First-principles data

DFT (r2SCAN) gives hexagonal ordered Cs0.25Rb0.75VF3 in P6_3/mmc (face: (1 0 4)) a surface energy of the most stable (104) termination of 0.45 J m-2.